Task: estimate the SevenNet-l3i5+D3(BJ) (machine-learned potential) result for Br substituting for Se (site 1 of 2) in Hg2Zn3S3Se2 (R3m) (1 in 8).
Answer: substitution energy -0.64 eV

Task: estimate the HSE06 result for substitutional Zr on the Ta site in tantalum tungsten nitride TaWN (P4/nmm, tetragonal) (1 out of 8).
Answer: substitution energy -1.24 eV

Task: estimate the r2SCAN result for a neutral vacancy on the O sublattice (site 2 of 8) in GeMgNb2O8 (Cm, monoclinic) (pure-element reservoirs, 36-atom supercell).
Answer: formation energy 5.40 eV

Task: estimate the HSE06 result for the Cr-Ni compound Cr4Ni (Fmmm, orthorhombic).
Answer: electronic DOS in a window of about ±0.2 eV centered on the Fermi energy 0.582 states/eV per atom

Q: What does PET-OMAD-S+D3(BJ) (machine-learned potential) give for substitutional As on the S site (next to 3 Zr) in S2Se2SnZr (P3m1, trigonal) (1 out of 8)?
A: The substitution energy is 2.51 eV.

Task: estimate the r2SCAN result for neutral H in an interstitial position in Sc-Ir-Au compound ScIrAu2 (P4/mmm, tetragonal) (supercell size: 32 atoms).
Answer: electronic DOS in a window of about ±0.4 eV centered on the Fermi energy 0.191 states/eV per atom

Q: What does r2SCAN give for the (101) facet of strontium ruthenium germanide SrRu2Ge2 (I4/mmm, tetragonal) (film 11.9 angstroms in thickness)?
A: The vacuum work function is 4.53 eV.

Task: estimate the r2SCAN+D3(BJ) result for a neutral vacancy on the Sn sublattice (3-fold site) in ditin trioxide (C2/m, monoclinic) (30-atom simulation cell, O-rich chemical potentials).
Answer: formation energy -0.19 eV

Task: estimate the r2SCAN result for the (010) surface of NbMo5 (C2/m) (4.5 Å film).
Answer: mean NN distance 2.555 angstrom, geometric slab thickness excluding atomic radii 2.312 angstrom and minimum distance between any two atoms 2.516 angstrom

Task: estimate the r2SCAN-L result for substitutional F on the B site in nickel monoboride (Cmcm, orthorhombic) (1 out of 12) (remark: doubtful: it includes the strain energy of another functional's geometry).
Answer: substitution energy 0.28 eV

Task: estimate the OFR2 result for substitutional Sc on the Ca site in Ca-Pt-Al compound CaPt3Al2 (P6/mmm, hexagonal) (x_Sc = 16.7%).
Answer: electronic DOS in a window of about ±0.4 eV centered on the Fermi energy 0.316 states/eV per atom

Task: estimate the r2SCAN+SOC result for a neutral vacancy on the Mg sublattice in AgAu2Mg2Sc2Zn (P-4m2, tetragonal) (pure-element reservoirs, 32-atom supercell) (remark: doubtful: it includes the strain energy of another functional's geometry).
Answer: formation energy 1.73 eV

Task: estimate the HISS result for the thallium cadmium bromide TlCdBr3 (Pnma, orthorhombic).
Answer: calculated direct gap E_g,dir 3.994 eV

Q: What does HSE06 give for Cl substituting for F in Na2SnF6 (P-31m) (1 in 36)?
A: The substitution energy is 2.53 eV.

Q: What does HISS give for the (110) surface of MgWRh2 (P4/mmm) (10.1 Å film) (remark: doubtful: it includes the strain energy of another functional's geometry)?
A: The γ_surf is 2.08 J/m².

Q: What does r2SCAN give for neutral Fe on the Ni site (next to 4 Fe and 8 Pt) in Fe-Pt-Ni compound Fe2Pt4Ni3 (C2/m, monoclinic) (supercell size: 36 atoms)?
A: The average outward relaxation of the first-neighbor shell around the defect is 0.011 angstrom and the largest displacement magnitude among host-lattice atoms is 0.030 angstrom.